Calculated properties

* ordered MgSe0.5S0.5 (space group P3m1), F substituting for Se, growth conditions most conducive to defect formation: r2SCAN with HSE06 band edges (remark: further charges may be stable) formation energy with the Fermi level at midgap 0.37 eV
* B2 PrCd, (100) face, Cd termination above Pr: r2SCAN vacuum work function 3.93 eV
* CaSc3(BO3)4 (space group R32), (11-20) surface, ending in O over 2 O and Sc: r2SCAN vacuum work function 6.64 eV
* C16H12CdN10S2 (space group P-1), (011) surface, ending in H over CH: r2SCAN+rVV10 surface energy 0.16 J m-2
* CaInF5 (space group C2/c), Li substituting for Ca, growth conditions most conducive to defect formation: r2SCAN with HSE06 band edges (remark: further charges may be stable) formation energy with the Fermi level at midgap 0.19 eV
* Pt2AuZn4 (space group Cmmm), (110) surface, ending in half a plane of Zn over Zn and Pt: r2SCAN vacuum work function 4.45 eV
* pyrite-type GeN2 (space group Pa-3), vacancy on the N sublattice: r2SCAN with HSE06 band edges number of unpaired electrons (q = -1) 0.00, number of unpaired electrons (q = -2) 1, number of unpaired electrons (q = -3) 0.00
* In4Sn3O12 (space group P1), (01-1) face, 2 O termination above O, O and O, from the bulk band edges: r2SCAN electron affinity 5.54 eV